DFT results

Q: What does r2SCAN+U give for W3TeO12 in No. 1 (remark: without LO-TO splitting)?
A: The ω_max(Γ) is 1061 cm⁻¹.